DFT results

r²SCAN predicts that the strontium nickel nitride SrNiN in P4/mmm (remark: metallic, and in good metals electrons carry most of the heat) has a K/G of 1.89, a v_l of 5.55 km/s, a transverse elastic wave velocity v_t of 3.09 km/s, a mean acoustic wave velocity of 3.44 km/s, a Debye temperature of 398 K and a lower limit of lattice thermal conductivity of 0.98 W m-1 K-1. r²SCAN predicts that the hafnium zinc aluminum carbide Hf4ZnAlC2 in P-6m2 has a K/G of 1.49. r²SCAN predicts that Mg2ZrPd3 in P4/mmm has a K/G of 3.21. r²SCAN predicts that Zr4PtAu in P4/mcc has a K/G of 6.29. r²SCAN predicts that YCo3H2 in R-3m has a K/G of 3.44. r²SCAN gives the lanthanum palladium gallium antimonide La2Pd4GaSb3 in P-4m2 a K/G of 3.80. r²SCAN+U predicts that the terbium vanadium oxide TbVO3 in P21/c has a K/G of 2.13, a v_l of 6.58 km/s, a transverse elastic wave velocity v_t of 3.54 km/s, a mean acoustic wave velocity of 3.95 km/s, a Debye temperature of 524 K and a lower limit of lattice thermal conductivity of 1.5 W m-1 K-1. r²SCAN+U predicts that the lanthanum nickel aluminum oxide La3NiAl2O9 in P321 has a K/G of 2.23. r²SCAN gives the Sc-Co-Cu compound Sc2Co2Cu in P4/mbm a K/G of 3.15. r²SCAN gives the La-Ni-Rh-Sn compound La2NiRhSn4 in Amm2 a K/G of 2.65, a v_l of 4.03 km/s, a transverse elastic wave velocity v_t of 2.02 km/s and a mean acoustic wave velocity of 2.27 km/s. r²SCAN predicts that Y2Pd4GeSi3 in P-4m2 has a K/G of 3.20. r²SCAN gives CaIn(PO4)2 in C2/m a K/G of 1.95.